Simulation summary

## alpha-MgCl2 in R-3m
LDA+SOC results
remark: doubtful
direction-averaged hole mass mh (harmonic mean): 1.158 m_e

## rorisite (CaFCl), +1.2% biaxial strain in the (100) plane
AM05 results
remark: doubtful
direction-averaged hole mass mh (harmonic mean): 1.545 m_e